First-principles data

According to CCSD(T)//ωB97X-D3(BJ), the gas-phase silylation Al(CH3CH(CH3)O)(CH3)2 + SiH4 → Al(CH3CH(CH3)O)(SiH3)(CH3) + CH4 (remark: not checked against measurements) has an enthalpy of reaction at 298 K of -1.1 kJ/mol. According to r²SCAN+rVV10//PBE0-D3(BJ), the gas-phase reaction Rh(MeCp)(chd) → Rh(cyclo[CH2CHCHCHCHCH]) + cyclo[C(CH3)CHCH2CHCH] (chd: 1,3-cyclohexadiene) (remark: not checked against measurements; a ground state's spin is unsure) has a reaction enthalpy at 298 K of 365.9 kJ/mol. According to CCSD(T)//PBE0-D3(BJ), the gas-phase reaction CHCCCH → CHCCC + H (remark: a large T1 diagnostic; the program warned about an electronic state) has a reaction enthalpy at 298 K of 555.7 kJ/mol. At the RPBE//PBE0-D3(BJ) level, the gas-phase reaction SiI4 → SiI3 + I shows a reaction enthalpy at 298 K of 219.8 kJ/mol. At the r²SCAN-D4//PBE0-D3(BJ) level, the gas-phase reaction Co(MeCp)(cod) + NH3 → Co(NH2)(cod) + MeCpH (cod: 1,5-cyclooctadiene) (remark: not checked against measurements; a ground state's spin is unsure) shows a reaction enthalpy at 298 K of 199.2 kJ/mol. At the PW6B95-D3(BJ)//ωB97X-D3(BJ) level, the gas-phase ligand exchange TaBr5 + BH3 → TaHBr4 + BH2Br (remark: not checked against measurements) shows an enthalpy of reaction at 298 K of 27.8 kJ/mol. At the PBE0-D3(BJ)//ωB97X-D3(BJ) level, gas-phase ligand exchange between SiHCl3 and Zn(C2H5)2 to form SiHCl2CH2CH3 and Zn(C2H5)Cl (remark: not checked against measurements) shows an enthalpy of reaction at 298 K of -92.9 kJ/mol. At the CCSD(T)//PBE0-D3(BJ) level, the gas-phase reaction Mo(O)HBr3 → MoOBr2 + HBr (remark: not checked against measurements) shows a reaction enthalpy at 298 K of 67.1 kJ/mol. At the CCSD(T)//PBE0-D3(BJ) level, the gas-phase reaction SiCl3(NHtBu) → SiCl3(NH2) + Me2C=CH2 (remark: not checked against measurements) shows a reaction enthalpy at 298 K of 66.6 kJ/mol. According to r²SCAN-D4//PBE0-D3(BJ), the gas-phase reaction Ru(CO)4 → Ru(CO)3 + CO (remark: not checked against measurements) has a reaction enthalpy at 298 K of 184.9 kJ/mol. At the r²SCAN-D4//PBE0-D3(BJ) level, the gas-phase reaction Mn(iPr-amd)2 + NH3 → Mn(NH2)(iPr-amd) + HiPr-amd (iPr-amd: N,N'-diisopropylacetamidinato) (remark: not checked against measurements) shows a reaction enthalpy at 298 K of 89.8 kJ/mol. At the ωB97M-V//ωB97X-D3(BJ) level, the gas-phase insertion Ni(tmeda)Cl2 + SiH2 → Ni(SiH2Cl)(tmeda)Cl (tmeda: tetramethylethylenediamine) (remark: this method missed its lab check on transition metals' reaction enthalpies) shows an enthalpy of reaction at 298 K of -199.3 kJ/mol, a ΔG_rxn (100 °C, 1 bar) of -131.2 kJ/mol, a ΔG_rxn (200 °C, 1 bar) of -112.8 kJ/mol, a ΔG_rxn (300 °C, 1 bar) of -94.5 kJ/mol and a ΔG_rxn (400 °C, 1 bar) of -76.3 kJ/mol. According to r²SCAN-D4//PBE0-D3(BJ), the gas-phase reaction BH2OC(CH3)(CHC(CH3)(O)) → BHOC(CH3)(CHC(CH3)(O)) + H (remark: not checked against measurements) has a reaction enthalpy at 298 K of 234.4 kJ/mol. At the ωB97M-V//PBE0-D3(BJ) level, the gas-phase reaction Zn(C2H5)(hfac) → Zn(C2H5) + hfac (hfac: hexafluoroacetylacetonate) (remark: not checked against measurements) shows a reaction enthalpy at 298 K of 428.7 kJ/mol. At the CCSD(T)//PBE0-D3(BJ) level, the gas-phase reaction AuMe3(PMe3) + H2O → AuMe2(OH)(PMe3) + CH4 (remark: not checked against measurements) shows a reaction enthalpy at 298 K of -28.0 kJ/mol. At the r²SCAN-D4//PBE0-D3(BJ) level, the gas-phase reaction AsMe3 + NH3 → AsMe2(NH2) + CH4 (remark: not checked against measurements) shows a reaction enthalpy at 298 K of -9.1 kJ/mol. At the r²SCAN-D4//PBE0-D3(BJ) level, the gas-phase reaction CH2CCCCH2 → CH2CCCCH + H shows a reaction enthalpy at 298 K of 332.1 kJ/mol. At the ωB97M-V//ωB97X-D3(BJ) level, the gas-phase reaction Al(CH3)3 + Si(OH)(CH3)(OSiH3)2 → Al(OSi(CH3)(OSiH3)2)(CH3)2 + CH4 (second reactant: a molecular model of a silanol beside a methyl; surface modeled: a low-k organosilicate) (remark: not checked against measurements; the new group bends back onto the metal, which a surface may not allow) shows an enthalpy of reaction at 298 K of -180.2 kJ/mol, a ΔG_rxn (100 °C, 1 bar) of -155.9 kJ/mol, a ΔG_rxn (200 °C, 1 bar) of -149.7 kJ/mol, a ΔG_rxn (300 °C, 1 bar) of -143.4 kJ/mol and a ΔG_rxn (400 °C, 1 bar) of -137.0 kJ/mol. According to CCSD(T)//ωB97X-D3(BJ), gas-phase silyl group transfer between SiHCl3 and Si2Cl6 producing SiHCl2SiCl3 and SiCl4 (remark: not checked against measurements) has an enthalpy of reaction at 298 K of 8.0 kJ/mol. According to r²SCAN-D4//PBE0-D3(BJ), the gas-phase reaction ZrCp2(NMe2)2 → ZrCp2H(NMe2) + MeN=CH2 (remark: not checked against measurements) has a reaction enthalpy at 298 K of 156.4 kJ/mol. According to PBE0-D3(BJ)//ωB97X-D3(BJ), the gas-phase abstraction Ru(CH2CHCHCH2)(PhEt) + OH → Ru(cyclo[C(CH2CH2)CHCHCHCHCH])(CH2CHCHCH2) + H2O (PhEt: ethylbenzene) (remark: the same calculation in ωB97M-V missed its lab check on transition metals' reaction enthalpies) has an enthalpy of reaction at 298 K of -70.0 kJ/mol. According to ωB97M-V//PBE0-D3(BJ), the gas-phase reaction Al(CH3CH(CH2)CH3)2(N(CH3)2) → Al(CH3CH(CH2)CH3)2 + N(CH3)2 (remark: not checked against measurements) has a reaction enthalpy at 298 K of 406.6 kJ/mol. According to ωB97M-V//PBE0-D3(BJ), the gas-phase reaction SiI2(CH3)2 → SiI(CH3)2 + I has a reaction enthalpy at 298 K of 314.0 kJ/mol. According to optB88-vdW//PBE0-D3(BJ), the gas-phase reaction Al(CH3)ClI → Al(CH3)I + Cl (remark: not checked against measurements) has a reaction enthalpy at 298 K of 467.7 kJ/mol.